formula  symmetry  system  theory  electronic DOS in a window of about ±0.4 eV centered on the Fermi energy [states/eV per atom]
Sc3BiN2  P63/mmc  fixed Sc3InN2 cell  DFT (PBEsol)  0.370